DFT results

When orthorhombic TiV₂Ga₃ (Cmmm) is calculated with HSE06 hybrid DFT (remark: without LO-TO splitting), the highest zone-center phonon is 323 cm-1.
We ran MACE-MPA-0 (machine-learned potential) on tetragonal Sc₃HfCd₄ (P4/mmm) (remark: without LO-TO splitting) and found that its highest zone-center phonon is 172 cm-1.
We ran MACE-MPA-0 (machine-learned potential) on trigonal HgZn₂S₂Se (P3m1) (remark: without LO-TO splitting) and found that its highest zone-center phonon is 296 cm-1.
We ran SevenNet-0 (machine-learned potential) on tetragonal ScGaH₄F₂ (I4/mmm) (remark: without LO-TO splitting) and found that its highest zone-center phonon is 2084 cm-1.
When C16H6S6 (C2/c) (at 3 GPa) is calculated with r2SCAN+D3(BJ) (remark: without LO-TO splitting), the highest zone-center phonon is 3271 cm-1.
When orthorhombic BaCuGa₂ (Cmcm) is calculated with HSE06 hybrid DFT (remark: without LO-TO splitting), the highest zone-center phonon is 200 cm-1.
We ran DFT (PBEsol) on tetragonal ordered PbS₀.₂₅Se₀.₅Te₀.₂₅ (P4̄m2) (remark: without LO-TO splitting) and found that its highest zone-center phonon is 191 cm-1.
When tetragonal Tl₂MgBr₂Cl₂ (I4/mmm) is calculated with PET-MAD-S 1.6 (machine-learned potential) (remark: without LO-TO splitting), the highest zone-center phonon is 288 cm-1.
We ran SevenNet-0 (machine-learned potential) on Ga5N2P2Sb (R3m) (remark: without LO-TO splitting) and found that its highest zone-center phonon is 434 cm-1.
We ran MACE-MPA-0 (machine-learned potential) on monoclinic ZrV₂Se₄ (Cm) (remark: without LO-TO splitting) and found that its highest zone-center phonon is 238 cm-1.
We ran MACE-MPA-0 (machine-learned potential) on tetragonal ordered Ga₀.₂Al₀.₈Sb₀.₄As₀.₆ (I4̄m2) (remark: without LO-TO splitting) and found that its highest zone-center phonon is 334 cm-1.
We ran PET-OMat-S (machine-learned potential) on trigonal Cs₂CeI₆ (P3̄m1) (remark: without LO-TO splitting) and found that its highest zone-center phonon is 155 cm-1.
When tetragonal Y₄AuCd (P4/mmm) is calculated with DFT (PBEsol) (remark: without LO-TO splitting), the highest zone-center phonon is 150 cm-1.
When orthorhombic Y₃Ni₄As₄ (Immm) is calculated with PET-OMat-S (machine-learned potential) (remark: without LO-TO splitting), the highest zone-center phonon is 327 cm-1.
We ran rVV10 on monoclinic C₃H₆NSb (C2/c) (at 1 GPa) (remark: without LO-TO splitting) and found that its highest zone-center phonon is 3102 cm-1.
We ran BLYP on hexagonal CaPt₃Si₂ (P6/mmm) (remark: without LO-TO splitting) and found that its highest zone-center phonon is 330 cm-1.